| formula | system | method | remark | infrared intensity (per cell, field normal to the surface) [km/mol] |
|---|---|---|---|---|
| hydroxylated (101) face of α-cristobalite SiO$_{2}$ with 4.9 OH nm⁻² present as single silanols | band of the torsion of NH2 bonded to Hf (mixed with the bend of OH bonded to Hf and Si; one mode per cell) at the reacting site after the step O-HfBr3* + NH3 → O-HfBr2(NH2)* + HBr (earlier: HfBr4 binds at O-H and loses Br as HBr), 1.6 nm² cell | HSE06-D3(BJ) | not checked against measurements; the product may have lower forms; less sure, as it couples to atoms that were held | 0.5 |